[HSE06 ΔSCF on r2SCAN+rVV10 geometries] a-InGaZnO4 functionalized with OH at 6.9 groups/nm², surface Zn atom (bonded to 4 O; 1.9 Å below the adsorbate-free surface's top heavy atom) beside reacted SiCl4 (split into Cl3Si (on O) and Cl (on Ga)), 0.86 nm⁻² coverage (remark: its lab check passed, but had no case like this; one small patch, and a learned potential made the glass; the surface is metastable, as it has a lower form; other products may be lower): ΔBE(Zn 2p3/2) vs. the substrate peak = 0.29 eV
[HSE06 ΔSCF on r2SCAN+rVV10 geometries] hydroxylated wurtzite ZnO(0001) (5.6 bridging OH/nm²), surface Zn atom (bonded to 3 O, and to Br of the adsorbate; 1.4 Å below the adsorbate-free surface's top heavy atom; one of 2 alike) beside reacted HBr (split into Br (on Zn) and H (on O)), 0.92 nm⁻² coverage (remark: its lab check passed, but had no case like this; the slab has an unscreened polarization field; the slab's own field lowers the top's lines by roughly 0.2 eV against the substrate's; other products may be lower): ΔBE(Zn 2p3/2) vs. the substrate peak = 0.56 eV